{"compound": "CoGeOSe", "space_group": "No. 29", "method": "r2SCAN meta-GGA", "CBM effective mass [m0]": 3.00}